First-principles data

r²SCAN run on low-density a-InGaZnO4 model with ρ = 5.53 g·cm⁻³, In atom (neighbours O at 2.10, 2.13, 2.13, 2.14 and 2.18 Å; nearest metal Zn at 2.96 Å; 5.89 Å from the defect) at an O vacancy holding one H (charge 0; as H on metal; the missing O was bonded to 2 In and 1 Ga; nearest metals Ga at 1.7 Å, In at 2.6 Å, Ga at 2.9 Å, Zn at 3.2 Å and Ga at 3.5 Å) (remark: not checked against measurements; a learned potential made the glass; it may ionize in a larger cell; this method's Ga and In couplings were 30 to 70% too small in two measured radicals; the isotropic part lacks core polarization; this form is never the stable one in HSE06) finished: isotropic hyperfine constant A_iso of ¹¹⁵In = 258 MHz, weakest principal hyperfine coupling to the indium-115 nucleus = 257 MHz, principal ¹¹⁵In hyperfine coupling constant of intermediate magnitude = 257 MHz, principal hyperfine parameter Aii of ¹¹⁵In (largest in magnitude) = 259 MHz